First-principles data

[r2SCAN+rVV10] Ru2WO7 (space group P21/c): formation enthalpy = -1.63 eV/atom
[r²SCAN] trigonal AlMn6Nb2Ti3 (space group No. 164): formation enthalpy = -0.13 eV/atom
[r²SCAN] TcNi2B2 (space group Pmmm): formation enthalpy = -0.30 eV/atom
[r2SCAN+rVV10] monoclinic In2SbSe5 (space group No. 12), no spin: formation enthalpy = -0.49 eV/atom
[r2SCAN+rVV10] triclinic Bi2S5 (space group No. 2): formation enthalpy = -0.29 eV/atom
[r²SCAN] orthorhombic BeCl4Li2 (space group No. 70): formation enthalpy = -1.87 eV/atom [expt.: BeCl4Li2 (phase not stated): formation enthalpy = -1320 kJ/mol, or -1.9544 eV/atom (298 K)]
[r2SCAN+U] trigonal AlCrO3 (space group No. 150): formation enthalpy = -2.84 eV/atom
[r²SCAN] triclinic CsF14H4NSi (space group No. 1): formation enthalpy = -1.91 eV/atom
[r²SCAN] triclinic Co3Cs2FeTe4 (space group No. 1): formation enthalpy = -0.42 eV/atom
[r2SCAN+U] hexagonal Cu3FeGa4O9 (space group No. 187): formation enthalpy = -1.64 eV/atom
[r²SCAN] trigonal GeO6RuSi (space group No. 162): formation enthalpy = -1.79 eV/atom
[r²SCAN] cuprite Cu2O: formation enthalpy = -0.49 eV/atom [expt.: formation enthalpy = -168.6 kJ/mol (cubic)]
[r²SCAN] rhombohedral MoN5Sc3 (space group No. 166): formation enthalpy = -1.41 eV/atom
[r²SCAN] ScZn4Ge2 (space group P-3m1): formation enthalpy = -0.24 eV/atom
[r2SCAN+rVV10] TcClF3 (space group P-1): formation enthalpy = -1.98 eV/atom
[r²SCAN] monoclinic Ag5Nb3 (space group No. 12): formation enthalpy = 0.02 eV/atom
[r2SCAN+D4] monoclinic Bi6Po2Se3Te4 (space group No. 12): formation enthalpy = -0.33 eV/atom
[r²SCAN] cubic CSi7 (space group No. 215): formation enthalpy = 0.19 eV/atom
[r²SCAN] trigonal Si8Sr (space group No. 164): formation enthalpy = -0.10 eV/atom
[r²SCAN] rhombohedral BeFe4SiV2 (space group No. 166): formation enthalpy = -0.26 eV/atom
[r2SCAN+U] monoclinic AuO6V3 (space group No. 14): formation enthalpy = -2.15 eV/atom
[r²SCAN] tetragonal Co4Ni4Pd (space group No. 139): formation enthalpy = 0.02 eV/atom
[r²SCAN] orthorhombic InMn2Th2 (space group No. 65): formation enthalpy = -0.14 eV/atom
[r2SCAN+rVV10] trigonal AgGaNb2S5 (space group No. 156): formation enthalpy = -0.99 eV/atom